DFT results

compound, space group, system, functional, remark, result
Sn6C5Ge, "P3m1, #156", "nitrogen atom occupying a carbon lattice site (N_C) (site 2 of 5), x_N = 20%", rev-vdW-DF2, "doubtful: the average over energy may be far from the value at the Fermi level itself, and can even change the other way", electronic DOS in a window of about ±0.4 eV centered on the Fermi energy 0.287 states/eV per atom
TiNbO4, Cmmm, "(100) surface, 6.6 Å film", MACE-MPA-0 (machine-learned potential), -, surface energy per unit area 0.51 J m⁻²
ordered In0.5Ga0.5AlS3, "Cm, #8", -, DFT-PBEsol, -, crystal density 3.586 g/cm^3; average nearest-neighbor distance 2.320 Å; lattice parameter a 15.67 Å; b lattice parameter 3.684 Å; unit cell dimension c 7.092 Å; conventional-cell β 103.0 °
PtZrS2Se2, "Pm, #6", "two-dimensional structure, 1L", MS2, doubtful, electron affinity χ 4.76 eV
Zr2CN, "P4/mmm, #123", "(110) facet, 6.9 Å thick", DFT-r2SCAN, doubtful: it includes the strain energy of another functional's geometry, surface energy per unit area 1.60 J m⁻²
cubic SiP2, -, "neutral silicon-on-phosphorus antisite defect (Si_P), supercell of 24 atoms, under phosphorus-rich conditions", DFT-r2SCAN, doubtful: it includes the strain energy of another functional's geometry, E_form 1.62 eV
SbGaSe2Te, C2/m, "sheet, 1 layer", PBE+D3(BJ), -, ΔHf -0.18 eV per atom
ordered Cs0.25K0.75Br, "Im-3m, #229", "tellurium atom occupying a bromine lattice site (Te_Br), 1/16 substitution", DFT-PBE, -, lattice parameter a 8.336 Å; average of the 8 shortest interatomic distances from the doping site 3.694 Å; volumetric strain based on volume per atom 1.624 %